## low-density amorphous InGaZnO4 (4.75 g/cm³), In atom (bonded to 5 O; 3.00 Å from the defect) at interstitial H (charge -1; as H on metal; nearest metals Ga at 1.5 Å, In at 3.0 Å, Ga at 3.2 Å, Ga at 3.4 Å and Ga at 3.5 Å)
HSE06 on r²SCAN geometries results
remark: such values missed their lab check, which had only other elements; a learned potential made the glass; usually not the lowest form at this charge
quadrupole coupling constant C_Q of ¹¹⁵In: 237 MHz